Calculated properties

Formula, Symmetry, System, Theory, Remark, Result
Sr2AlNbO6, Fm-3m, Nb on Al's site, HSE06, -, transition level above valence band (+2/+1) 3.59 eV; transition level below conduction band (+2/+1) 0.92 eV; transition level above valence band (+1/0) 3.86 eV; transition level below conduction band (+1/0) 0.66 eV; transition level above valence band (0/-1) 3.97 eV; transition level below conduction band (0/-1) 0.54 eV
magnesium orthogermanate, "Fd-3m, #227", "N_{O} center, Δμ at the growth limit of lowest defect ΔHf", r2SCAN with HSE06 band edges, -, formation energy with Fermi level at valence band top (charge +1) 1.45 eV; formation energy with Fermi level at valence band top (charge 0) 3.15 eV; formation energy with Fermi level at valence band top (charge -1) 6.30 eV
zinc gallium aluminum selenide (Zn3GaAlSe6), "R3, #146", Li_{Zn} center, r2SCAN with HSE06 band edges, further charges may be stable, transition level above valence band (0/-1) 0.83 eV; transition level below conduction band (0/-1) 1.75 eV
Hg2GeSiP4, I-4, "(110) surface, ending in P over HgGe, from the bulk band edges", HSE06, -, ionization potential 5.44 eV